- reaction Ru(tmm)(CO)3(g) + 6 O2(g) → Ru(s) + 5 CO2(g) + 2 CO(g) + 3 H2O(g), tmm: trimethylenemethane: r²SCAN+rVV10//rev-vdW-DF2 (remark: this method missed its lab check, putting depositions too far uphill) electronic energy of reaction -23.59 eV, Gibbs free energy of reaction at 200 °C and 1 bar partial pressure of each gas -25.36 eV, Gibbs free energy of reaction at 300 °C and 1 bar partial pressure of each gas -25.74 eV, Gibbs free energy of reaction at 400 °C and 1 bar partial pressure of each gas -26.13 eV